## ScNiRhSi3 (I4/mmm)
DFT (r2SCAN) results
density ρ: 5.42 g/cc
E_hull (compound itself excluded from the hull): 11 meV/atom
atomisation energy per atom: 5.48 eV atom⁻¹
Fermi-level density of states: 0.34 per eV per atom

## AuAsO4 (C2/c)
DFT (r2SCAN) results
density ρ: 6.04 g/cc
E_hull (compound itself excluded from the hull): -42 meV/atom
atomisation energy per atom: 3.70 eV atom⁻¹

## SrRhCd (P21/c)
DFT (r2SCAN) results
density ρ: 6.90 g/cc
E_hull (compound itself excluded from the hull): 13 meV/atom
atomisation energy per atom: 3.10 eV atom⁻¹
Fermi-level density of states: 0.36 per eV per atom

## Ag2HgGeTeS3 (Cm)
r2SCAN+rVV10 results
density ρ: 6.06 g/cc
E_hull (compound itself excluded from the hull): 42 meV/atom
atomisation energy per atom: 3.06 eV atom⁻¹